DFT results

DFT (LDA) run on ordered Si0.5Ge0.5O2 [P-42_1m] finished: calculated E_gap = 2.5 eV
DFT-PBEsol run on MnFeGa4O8 [F-43m], -2.4% uniaxial strain along [110] (remark: not the ground state) finished: density ρ = 5.822 g/cm³, nearest-neighbor distance averaged over all atoms = 1.987 angstrom, min. O–1NN distance = 1.979 angstrom, maximum first-shell bond length around oxygen = 2.028 angstrom, average transverse strain = 0.784 %